Lu-doped tetragonal (P42/nmc) ZrO2 with Lu on 6.25% of cation sites and compensating vacancies on 1.56% of O sites, epitaxially strained to the (001) plane of the polar phase at 0% biaxial strain, in its own lowest-energy orientation, single Zr30Lu2O63 SQS
functional: HSE06 on r2SCAN+rVV10 geometries
remark: not checked against measurements
highest occupied electronic level measured from that of the polar Pca2_1 film, with energies lined up at the anions: -0.11 eV
anion-aligned conduction band edge, with the polar Pca21 film's conduction band edge as zero: 0.57 eV

anion-doped polar o-ZrO2 with 3.12% of the anion sites occupied by N and 1.56% of the O sites vacant as charge compensation, epitaxially matched to polar-phase (001) at -2% in-plane biaxial strain, oriented to minimize its own energy, Zr32O61N2 cell
functional: HSE06 on r2SCAN+rVV10 geometries
remark: not checked against measurements
highest occupied electronic level measured from that of the polar Pca2_1 film, with energies lined up at the anions: -0.02 eV
anion-aligned conduction band edge, with the polar Pca21 film's conduction band edge as zero: -0.05 eV